Simulation summary

1. interstitial O at the Σ5 (310)[001] symmetric tilt grain boundary in rock-salt TiN, most stable site, one solute atom per 0.57 nm²: r²SCAN shortest O-Ti distance from the solute 1.88 Å, shortest O-N distance from the solute 2.22 Å, Bader charge of the oxygen solute -1.25 e, Voronoi polyhedral volume of the O solute atom 9.8 Å^3